Computed values

Cl atom transfer from adsorbed SiHCl$_3$ to the Si-terminated Mo$_3$Si(110) surface, leaving SiHCl$_2$* by optB88-vdW//rev-vdW-DF2 (remark: not checked against measurements) → energy change of the surface reaction, each species adsorbed on its own -0.89 eV
surface reaction Al(C$_2$H$_5$)$_3$_ads → Al(C$_2$H$_5$)$_2$_ads + C$_2$H$_5$_ads at the Al-terminated (001) surface of θ-CuAl$_2$ by optB88-vdW//rev-vdW-DF2 (remark: this method puts whole depositions too far uphill) → energy change of the surface reaction, each species adsorbed on its own -0.10 eV
I atom transfer from adsorbed SiFI to the Si-terminated CoSi$_2$(111) surface, leaving SiF* by r2SCAN+rVV10//rev-vdW-DF2 (remark: not checked against measurements) → energy change of the surface reaction, each species adsorbed on its own -0.62 eV
cyclo[C(CHCH$_2$)CHCHCHCHCH](ads) + O(ads) → cyclo[C(CHCH)CHCHCHCHCH](ads) + OH(ads) on Ru(10$\bar{1}$5) by rev-vdW-DF2 (remark: not checked against measurements) → energy change of the surface reaction, each species adsorbed on its own 0.26 eV
hydrogen-passivated silicon (110) surface outside the reaction site, reaction GeH2(g) → GeH2* (addition to dangling bonds; the Ge atom bridges the two sites) at two bonded surface atoms (bare Si and bare Si), 1.25 nm² cell by RPBE//r2SCAN+rVV10 (remark: not checked against measurements) → reaction energy ΔE, separated reactants → product -2.07 eV
H atom transfer from adsorbed CH$_4$ to the Al-terminated Al$_3$Ti(110) surface, leaving CH$_3$* by optB88-vdW//rev-vdW-DF2 (remark: not checked against measurements) → energy change of the surface reaction, each species adsorbed on its own 0.49 eV
the reaction Ti(NH3)I2* → Ti(NH2)(HI)I* on N/Ti-terminated TiN(100) by rev-vdW-DF2 (remark: this method puts whole depositions too far uphill) → energy change of the surface reaction, each species adsorbed on its own 1.14 eV
elementary step CH$_3$CH$_2$C(O)CHCHC* + O* → CH$_3$CHC(O)CHCHC* + OH* on Rh(211) by rev-vdW-DF2 (remark: not checked against measurements) → energy change of the surface reaction, each species adsorbed on its own -0.29 eV
H-terminated Ge(001)-(2×1) except at the reaction site, reaction GeCl2(g) → GeCl2* (addition to dangling bonds; the Ge atom bridges the two sites) at the two atoms of one dimer (bare Ge and bare Ge), 2.56 nm² cell by HSE06-D3(BJ)//r2SCAN+rVV10 with a ωB97M-V cluster correction (remark: not checked against measurements) → reaction energy ΔE, separated reactants → product -1.26 eV
CHNH$_2$* → CHNH* + H* step on the Si-terminated RhSi(011) slab (MnP prototype, axes b < a < c) by rev-vdW-DF2 (remark: not checked against measurements) → energy change of the surface reaction, each species adsorbed on its own -0.15 eV
dissociation step *B2 → 2 *B on the (110) facet of IrAl terminated by both Al and Ir by RPBE//rev-vdW-DF2 (remark: not checked against measurements) → energy change of the surface reaction, each species adsorbed on its own -0.95 eV
monoclinic ZrO$_2$($\bar{1}$11), hydroxylated (4.5 bridging OH per nm²), reaction O-H* + HfCl4 → O-HfCl3* + HCl at a full inhibitor layer of butanal (bound by butanal + H* → C4H9O*; 3.0 per nm²), 1.33 nm² cell by HSE06-D3(BJ)//r2SCAN+rVV10 (remark: not checked against measurements; other bonds change too) → ΔE$_{rxn}$ (separated reactants → separated products) -2.26 eV